First-principles data

When Au2ZnAsS4 [I-42m] is calculated with DFT-r2SCAN, the average DOS within approximately ±0.2 eV of the Fermi level is 0.362 states/eV per atom. When MgSn2ZnTe4 [C2/m] is calculated with DFT-HSE06, the calculated band gap is 0.0 eV.